Computed values

HSE06 run on monoclinic Sc4SbTe4 [#12], -3% uniaxial strain along [001] finished: DOS near EF (about ±0.2 eV) = 0.270 states/eV per atom, strain energy Es = 5.065 meV/atom, uniaxial stress σ (positive in tension) = -1.980 GPa
LDA run on rhombohedral WHfAg2O6 [#148] finished: calculated band gap = 1.34 eV
MACE-MPA-0 (machine-learned potential) run on Hf3TaIn8 [I4/mmm] finished: transverse wave speed cT in a polycrystalline solid = 1.661 km/s, θD^el = 195.6 K
SOGGA run on tetragonal ordered InP0.4As0.4Sb0.2 [#119] finished: ΔEf = -0.10 eV atom⁻¹
M06-HF run on monoclinic RhLaLi2O4 [#10] finished: calculated direct band gap = 11.15 eV
PBEsol run on tetragonal WGe2 [#139], -0.75% uniaxial strain along [100] finished: mean atomic volume = 14.9 Å3/atom
SevenNet-0 (machine-learned potential) run on Ti3Rh2NiGaAl2 [Amm2] finished: ΔEf = -0.77 eV atom⁻¹
PBEsol run on tetragonal AgNa2Br3 [#139] finished: mean atomic volume = 24.7 Å3/atom
PET-OMat-S (machine-learned potential) run on rhombohedral GaCuNiSr [#160] finished: lowest zone-center optical phonon frequency (negative if imaginary) = 71.47 1/cm
HSE06 run on EuGe2-type BaSi2, +5.4% shear strain between [0001] and [1-100] finished: DOS near EF (about ±0.2 eV) = 0.205 states/eV per atom, average electron speed at the Fermi level = 6.231 10⁵ m/s, strain energy Es = 11.78 meV/atom, shear stress σs = 2.696 GPa
MS-PBEl run on monoclinic In3AsS3 [#8] finished: conduction-band effective mass = 0.14 mₑ
HSE06 run on MgP2O6 [P-31m] finished: calculated band gap = 8.33 eV
r²SCAN run on β-Y2Si2O7 [C2/m], +1.5% biaxial strain in the (100) plane finished: calculated direct band gap = 5.426 eV
PET-OMAD-S (machine-learned potential) run on Zr3MoSi2 [Cmmm] finished: GH = 46.42 GPa, VRH-averaged elastic modulus E = 125.2 GPa, ν_VRH = 0.349, polycrystalline longitudinal sound velocity = 5.457 km/s, transverse wave speed cT in a polycrystalline solid = 2.629 km/s, θD^el = 338.6 K
PBEsol run on hexagonal CdCaOS [#186] finished: ε(0) = 11.5
HSE06 run on orthorhombic ordered Mg0.5Cd0.5Cu2O3 [#25] finished: GH = 47.80 GPa, VRH-averaged elastic modulus E = 122.6 GPa, max. Γ phonon freq. (computed cell) = 574.5 1/cm, alloy formation enthalpy from the Pmmn parent compounds MgCu2O3 and CdCu2O3 = 8.708 meV/atom, ν_VRH = 0.282, polycrystalline longitudinal sound velocity = 5.050 km/s
PBEsol run on monoclinic Tl4NaBr3I2 [#12] finished: ε(0) = 15.7
r2SCAN+rVV10 run on trigonal Sn3S2Se2Te2 [#156] finished: mean atomic volume = 27.2 Å3/atom
PET-OMAD-S+D3(BJ) (machine-learned potential) run on YAlTe3 [P21/m] finished: lowest zone-center optical phonon frequency (negative if imaginary) = 21.16 1/cm
PET-OMat-S (machine-learned potential) run on monoclinic CdGeAsSb [#9] (remark: without LO-TO splitting) finished: highest-frequency Γ mode without LO–TO splitting = 237 1/cm
PET-MAD-S 1.6 (machine-learned potential) run on tetragonal AlMg2NaTe4 [#121] finished: ΔEf = -0.96 eV atom⁻¹
mBJ run on chalcopyrite ZnSiP2 [#122] finished: calculated band gap = 2.05 eV [lab value: band gap = 2.14 eV (124 K, pseudodirect or indirect, weak, E perpendicular to c, possibly defect-related, absorption)]
r²SCAN run on monoclinic Sn4Pt3 [#12] finished: average distance from Pt to its 8 nearest neighbors = 2.810 Å
r²SCAN run on monoclinic Be2RbF5 [#5] (remark: doubtful: two programs disagree under PBEsol) finished: c-axis length = 6.157 Å
mBJ run on orthorhombic HfAuAgLi2S4 [#23] finished: directionally averaged hole effective mass (harmonic mean) = 0.962 mₑ
LDA run on SnGe4 [C2/m] (remark: doubtful: it includes the strain energy of another functional's geometry) finished: ΔEf = 0.03 eV atom⁻¹
HSE06 run on cubic WGe [#198], -4.5% uniaxial strain along [111] finished: lowest zone-center optical phonon frequency (negative if imaginary) = 59.83 1/cm
PBEsol run on zinc-blende Si0.5Ge0.5, +0.5% uniaxial strain along [110] finished: calculated band gap = 0.42 eV [lab value: Si0.5Ge0.5 (alloy, amorphous): optical gap = 1.45 eV (film, hydrogenated a-Si,Ge:H, about 50 at.% Ge, glow discharge, Tauc plot)]
LDA run on ScCo3C [Pm-3m] finished: DOS near EF (about ±0.2 eV) = 0.419 states/eV per atom
PBEsol run on rhombohedral GaTi2P [#166] finished: c13 = 93.96 GPa, c33 = 151.7 GPa, c44 = 78.16 GPa, ħω_p (directional average) = 2.839 eV, free-carrier plasma energy in the ab plane = 2.757 eV, c-axis Drude plasma frequency = 2.997 eV
PET-OMat-S (machine-learned potential) run on trigonal ordered Ga0.5Al0.5As0.5Sb0.5 [#156] finished: bulk elastic modulus = 54 GPa
r²SCAN run on trigonal ordered MgSe0.5Te0.5 [#156], +6.75% shear strain between [0001] and [1-100] finished: lowest zone-center optical phonon frequency (negative if imaginary) = 50.37 1/cm, κl,avg (300 K) = 12.04 W/mK, κL perpendicular to c at room temperature = 12.93 W/mK, c-axis lattice thermal conductivity at room temperature = 10.25 W/mK, directionally averaged lattice thermal conductivity at room temperature without isotope scattering = 12.74 W/mK